Calculated properties

At the MEAM (force field) level, an orthorhombic V4Pd(100) slab (Fmmm) (10.7 Å thick film) shows a specific surface energy of 2.46 J/m2. At the HSE06 hybrid DFT level, a neutral Y-on-La antisite in LaYCo2 (Amm2) (28-atom cell) shows an average DOS within approximately ±0.4 eV of the Fermi level of 0.552 states/eV per atom. At the WC level, a hexagonal YAgAl(10-10) slab (P-62m) (12.4 Å thick film) shows an average DOS within approximately ±0.2 eV of the Fermi level of 0.719 states/eV per atom. According to r2SCAN meta-GGA, monoclinic Mn3IrRhSe8 (Cm) (remark: not the ground state) has an enthalpy of formation of -0.57 eV/atom. At the GGA-PBEsol level, a monoclinic Cs2Tl3Cl5(010) slab (C2/m) (9.1 Å thick film) shows an ionization energy of 4.98 eV. As measured, Fe (Fm-3m) has an ordered moment of 0.7 μB (fcc, for Fe, metastable fcc phase). At the OFR2 level, austenite (iron) shows an average DOS within approximately ±0.4 eV of the Fermi level of 1.094 states/eV per atom, a spin polarization near EF of -59.75 % and a largest single-site spin moment (m_max) of 2.622 μB. At the r2SCAN+D3(BJ) level, S substituting for Se in 1T-vanadium diselenide (1-in-18 replacement) (remark: doubtful: the cells may differ in a second way, such as a distortion that only some of them made, so their differences needn't come from the stated change) shows an average DOS within approximately ±0.4 eV of the Fermi level of 0.465 states/eV per atom, a spin polarization near EF of 70.52 %, a total magnetization of the cell of 9.793 μB and a largest single-site spin moment (m_max) of 1.327 μB. According to DFT-LDA, neutral antisite Zn on the Te sublattice in tetragonal ordered ZnSe0.75Te0.25 (I-42m) (cell size N_atoms = 32) (remark: doubtful: a missing or small moment may come from starting with too little spin, or none) has a theoretical width of the largest electronic gap close to EF of 1.103 eV.